Computed values

- hydroxylated m-ZrO2(-111), bridging OH coverage 4.5 nm⁻², reaction O-H* + HfCpCl3 → O-HfCl3* + CpH (HfCpCl3 = trichloro(cyclopentadienyl)hafnium), A = 1.33 nm² per cell: optB88-vdW//r2SCAN+rVV10 (remark: r2SCAN+rVV10 missed its lab check on barriers; a higher saddle may lie on the way; includes a rearrangement of the surface) barrier height measured from the adsorbed state 0.99 eV
- wurtzite gallium mononitride (space group P63mc), N–N complex (N_i–N_i), charge +1, spin 1/2, about C1 symmetry, nucleus: N with 1 N at 1.39 Å and 3 Ga at 1.95 to 2.05 Å, 1.39 Å from the atom with the most spin: r2SCAN on HSE06 geometries (remark: in a test radical the isotropic part was over 25% off the all-electron value) a_iso(¹⁴N) 7.66 MHz, ¹⁴N anisotropic hyperfine constant b (A∥ = a + 2b) 3.18 MHz
- α-quartz SiO2 (space group P3221), Sb on Si's site, charge 0, spin 1/2, about C1 symmetry, nucleus: Sb with 4 O at 1.90 to 1.99 Å, part of the defect and with the most spin: PBEsol on HSE06 geometries (remark: the isotropic part lacks core polarization; in a test radical the isotropic part was over 25% off the all-electron value) A_iso(¹²¹Sb) 9352 MHz, axial component (A∥ − A_iso)/2 of the antimony-121 hyperfine tensor 106 MHz
- an extra K atom in amorphous Ta2O5, charge +1, mean over cells' lowest sites: r2SCAN meta-GGA (remark: this method missed its lab check; a learned potential made the glass) d_NN of K 2.54 Å
- amorphous In-Ga-Zn oxide (In:Ga:Zn = 3:2:1), In atom (bonded to 5 O; to 6 O without the defect; 2.23 Å from the defect) at an O vacancy (charge +2; the missing O was bonded to 2 In and 2 Ga; nearest metals In at 2.2 Å, Ga at 2.2 Å, Ga at 2.3 Å, In at 2.4 Å and In at 3.0 Å): r2SCAN meta-GGA (remark: such values missed their lab check, which had only other elements; a learned potential made the glass; includes a lasting rearrangement of the glass) ¹¹⁵In NQCC (C_Q) -263 MHz, η_Q 0.56
- gas-phase dissociation Ti(OtBu) → Ti + OtBu: ωB97M-V//ωB97X-D3(BJ) (remark: not checked against measurements; a ground state's spin is unsure) bond dissociation energy (BDE) at 0 K 3.98 eV
- magnesium and hafnium co-doped AlN, rocksalt phase, at 16.7% and 16.7% of the cation sites, respectively, zero pressure, one Al32Mg8Hf8N48 SQS: DFT (PBEsol) (remark: the same calculation in r2SCAN+rVV10 missed its lab check) E − E_wz 45.9 meV per formula unit
- amorphous In-Ga-Zn-O (In:Ga:Zn = 2:1:3), O atom (bonded to 1 In, 1 Ga and 1 Zn; 3.30 Å from the defect) at an O vacancy holding one H (charge -1; as H on metal; the missing O was bonded to 1 In and 2 Zn; nearest metals Zn at 1.9 Å, Zn at 2.2 Å, In at 2.4 Å, In at 2.8 Å and Zn at 3.1 Å): r2SCAN meta-GGA (remark: not checked against measurements; a learned potential made the glass; it may ionize in a larger cell; metals trap two of the electrons, and in HSE06 such forms are almost never as stable as charge +1; without the cell's charged background, about 0.2 eV higher per unit of positive charge; with the core hole its sign may differ) ΔE_B(O 1s, initial state) with respect to the pristine-film O average -0.56 eV, initial-state contribution to the O 1s binding energy shift, referenced to the same atom with no defect present -0.33 eV
- La-substituted polar orthorhombic Hf0.75Zr0.25O2 with La on 6.25% of cation sites and 1.56% of the O sites vacant to compensate it, zero pressure, one Hf23Zr7La2O63 SQS: HSE06 hybrid DFT (remark: not checked against measurements) bulk modulus (Voigt–Reuss–Hill average) 199 GPa, Hill average of the shear modulus, μ_H 103 GPa
- wz-AlN with a cation-site Lu concentration of 33.3%, σ = 0, monodomain, single SQS configuration, Al32Lu16N48: DFT-LDA (remark: the same calculation in r2SCAN+rVV10 missed its lab check) 33 component of the piezoelectric strain tensor d 21.1 pm/V, 31 component of the piezoelectric strain tensor d -8.4 pm/V, 15 component of the piezoelectric strain tensor d -3.7 pm/V, effective thin-film piezoelectric constant d33,f, clamped in plane, along c 10.79 pm/V
- gaseous MoOI3, 10 Pa in 100 Pa of N2: unimolecular rate theory on PBE0-D3(BJ) (remark: the same calculation in ωB97M-V missed its lab check on main-group rates) log k upper limit (base 10, k in s⁻¹) for total one-step unimolecular decomposition at 100 °C -13.6, log k upper limit (base 10, k in s⁻¹) for total one-step unimolecular decomposition at 200 °C -8.0, log k upper limit (base 10, k in s⁻¹) for total one-step unimolecular decomposition at 300 °C -4.4, log k upper limit (base 10, k in s⁻¹) for total one-step unimolecular decomposition at 400 °C -2.1, lower bound on the temperature at which the total one-step unimolecular decomposition rate reaches 0.01 s⁻¹ 405 °C
- CH3NCH2 adspecies on the Si termination of NbSi2(10-12): rev-vdW-DF2 ΔZPE_ads 0.07 eV, total net Bader charge summed over the adsorbate atoms -1.32 e, adsorption-induced work function shift Δφ for a surface area of 1.53 nm² per adsorbate -0.41 eV, top harmonic vibrational frequency of the adsorbed species 2990 cm-1